{"compound": "Ru(0001), with a quarter layer of O in hcp hollows (2×2)", "system": "surface Ru atom (bonded to 9 Ru, and to O of the adsorbate; 1.2 Å below the adsorbate-free surface's top heavy atom; one of 2 alike) beside reacted O3 (split into O (on Ru) and O2 (on Ru)), coverage 0.99 per nm²", "method": "PBEsol ΔSCF on r2SCAN+rVV10 geometries", "remark": "other products may be lower", "EB(Ru 3d5/2) (EF = 0, calibrated to one experimental line) [eV]": 279.87, "Ru 3d5/2 chemical shift referenced to the substrate's own Ru 3d5/2 line [eV]": -0.12}
{"compound": "bare RuAl(110)", "system": "surface Ru atom (bonded to 6 Al and 4 Ru, and to Cl of the adsorbate; 0.1 Å above the adsorbate-free surface's top heavy atom) beside intact adsorbed HCl, coverage 1.00 per nm²", "method": "r2SCAN ΔSCF on r2SCAN+rVV10 geometries", "remark": "its lab check passed, but had no case like this; its calibration, in a metal, may not carry over; at best metastable, as a reacted form is lower", "EB(Ru 3d5/2) (EF = 0, calibrated to one experimental line) [eV]": 278.72}